Computed values

| Compound | Case | Theory | Remark | Adsorbate binding energy Eb (more negative = stronger binding) [eV] |
|---|---|---|---|---|
| trifluoroacetylacetone (enol) adsorbed on amorphous SiO2 with 4.1 OH per nm² | undissociated, 0.69 molecules/nm² | r2SCAN+rVV10 | this method missed its lab check; one small patch, and a learned potential made the glass; the surface is metastable, as it has a lower form | -1.05 |
| TMA on Si(110) terminated by one H per top-layer Si atom | undissociated, 0.80 molecules/nm² | RPBE-D3//r2SCAN+rVV10 | not checked against measurements; counts from the monomer, though the vapour can be largely dimers | -0.41 |